First-principles data

When Bi5SbWO12 (P1) is calculated with r²SCAN, the calculated VBM–CBM gap is 2.56 eV.
We ran DD-RSH-CAM on Na2HfCl4Br2 (I4/m) and found that its calculated VBM–CBM gap is 6.72 eV.
We ran GGA-PBEsol on Ga4N3As (P3m1) (-1.5% biaxial strain in the (10-10) plane) and found that its calculated VBM–CBM gap is 0.00 eV.
We ran HSE03 on Sc₄PSe₃ (Pm3̄m) ((111) plane strained biaxially by +2%, remaining dimensions unchanged) and found that its calculated VBM–CBM gap is 0.00 eV.